DFT results

formula & space group & theory & remark & formation energy from the elements [eV per atom] \\
\hline
CoIrPd6Zn8 & I4/mmm & DFT (r2SCAN) & - & -0.5 \\
rhombohedral Nb$_2$CrRu$_3$ & R$\bar{3}$m, rhombohedral & DFT-PBEsol & - & -0.1 \\
monoclinic Mo$_3$IrPt$_2$ & P2/m, monoclinic & PET-OMAD-S (machine-learned potential) & - & -0.4 \\
hexagonal Al$_3$PAs$_2$ & P6$_3$mc, hexagonal & DFT (r2SCAN) & - & -0.7 \\
cubic V$_3$W$_5$ & Im$\bar{3}$m, cubic & mBEEF & doubtful: it includes the strain energy of another functional's geometry & -0.1 \\
cubic Y$_2$ZnIn & Fm$\bar{3}$m, cubic & MACE-MPA-0 (machine-learned potential) & - & -0.4 \\
monoclinic CsK$_4$H$_5$ & C2/m, monoclinic & PET-OMAD-S+D3(BJ) (machine-learned potential) & - & -0.3 \\
tetragonal SrRhNiSb$_2$ & P4/nmm, tetragonal & MACE-MPA-0 (machine-learned potential) & - & -0.6 \\
TaPd2Cu & I4/mmm & PET-OMAD-S (machine-learned potential) & - & -0.3 \\
Ti3ZrO8 & I-42m & revTPSS & doubtful: it includes the strain energy of another functional's geometry & -3.1 \\
monoclinic FeCoPd$_4$Ni$_{10}$ & C2/m, monoclinic & SevenNet-0 (machine-learned potential) & - & 0.1 \\
In2GaAs2Sb & P-3m1 & vdW-DF2 & doubtful: it includes the strain energy of another functional's geometry & 0.2 \\
monoclinic Ti$_5$V$_3$C$_2$N$_2$ & Cm, monoclinic & DFT (r2SCAN) & - & -1.0 \\
Nb3W & R-3m & hybrid DFT (HSE06) & doubtful: it includes the strain energy of another functional's geometry & 0.0 \\
Al2TeSSe & Cc & DFT (r2SCAN) & - & -0.9 \\
Be4Sn4P4Bi3Sb & P1 & MACE-MPA-0 (machine-learned potential) & - & 0.0 \\